{"compound": "2H-niobium diselenide", "system": "(0001) plane strained biaxially by +1.5%", "method": "HISS", "DOS within ~0.2 eV of EF [states/eV per atom]": 0.787}